YCu4Al (F-43m)
functional: MS-B86bl
average volume per atom: 14.7 A^3/atom

ordered Mg0.25Cd0.25Zn0.5S (Cm)
functional: optB88-vdW
formation energy from the elements: -1.06 eV per atom

La2BiSb2 (Immm)
functional: MACE-MPA-0 (machine-learned potential)
Hill-averaged shear modulus GH: 24.45 GPa
VRH Young's modulus: 62.57 GPa
Poisson's ratio νH in the Hill approximation: 0.280
polycrystalline longitudinal sound velocity: 3.268 km/s
isotropic aggregate VS: 1.808 km/s
θD from the mean sound velocity: 188.1 K

OF2 (I41/amd)
functional: PET-OMat-S+D3(BJ) (machine-learned potential)
lowest ω_opt(Γ) (< 0 if imaginary): -32.26 cm-1

ScAg2Zn3 (P6/mmm)
functional: r²SCAN
N(E) within ~0.2 eV of EF: 0.448 states/eV per atom
intraband plasma frequency ωp (isotropic average): 4.898 eV
intraband plasma frequency ωp (E ∥ ab): 4.261 eV
intraband plasma frequency ωp (E ∥ c): 5.973 eV
(ρλ)_avg over directions: 13.65 10⁻¹⁶ Ω m²
basal-plane ρλ: 16.29 10⁻¹⁶ Ω m²

4H-Ag (P63/mmc), +2% biaxial strain in the (0001) plane
functional: LDA
remark: without LO-TO splitting
top zone-centre optical mode: 193 cm-1

MgHfPtZn (F-43m), -1.5% biaxial strain in the (001) plane
functional: HSE12s
remark: without LO-TO splitting
top zone-centre optical mode: 279 cm-1

MgCd3Zn2O6 (P3m1)
functional: HSE06
calculated lowest direct bandgap: 1.401 eV
mh* (harmonic average over directions): 0.870 mₑ